Calculated properties

Q: What does r2SCAN meta-GGA give for NdO7RbTa2 (space group P4/mmm, #123)?
A: The B0 is 87 GPa.

Task: estimate the r2SCAN meta-GGA result for Ag8ZnGa6 (space group R-3).
Answer: Vzz at the Zn nucleus -5.78 ×10²¹ V/m², asymmetry parameter of the electric field gradient at Zn 0.00, abs(CQ) for Zn 17.1 MHz, max. NQR freq. (Zn) 5.12 MHz, Vzz at the Ga nucleus -6.31 ×10²¹ V/m² and asymmetry parameter of the electric field gradient at Ga 0.61

Q: What does r2SCAN meta-GGA give for Al16Pd9Sr2 (space group Immm, #71)?
A: The Sr 4d PDOS at EF (states/eV/Sr atom) is 0.50, the Pd 4d PDOS at EF (states/eV/Pd atom) is 0.15 and the Al 3p PDOS at EF (states/eV/Al atom) is 0.27.

Task: estimate the r2SCAN meta-GGA result for Bi2CaRh2 (space group P2_1/m, #11).
Answer: Bader volume averaged over Ca sites 15.4 Å^3, Bader volume averaged over Rh sites 23.6 Å^3 and Bader volume averaged over Bi sites 27.4 Å^3

Q: What does r²SCAN shifted to the HSE06 gap give for Mg3NpO6 (space group R-3, #148)?
A: The RI at 589 nm (polarization ⊥ c) is 1.96 and the refractive index along the c axis at 589 nm is 1.95.

Task: estimate the r²SCAN shifted to the HSE06 gap result for N9Pr5Si3 (space group Cmce, #64) (remark: 4f levels left out).
Answer: theoretical absorption edge offset above Eg 0.32 eV, direct absorption onset at α = 10 μm⁻¹ 3.40 eV, α_dir(589 nm) 0.00 per μm and photovoltaic efficiency limit of a 0.5 μm film from direct optical transitions 4.7 %

Q: What does r2SCAN meta-GGA give for Cu8In3Zr (space group R3m, #160)?
A: The B0 is 129 GPa.

Task: estimate the r2SCAN meta-GGA result for BaGa2O6Te (space group C2/c, #15).
Answer: B0 59 GPa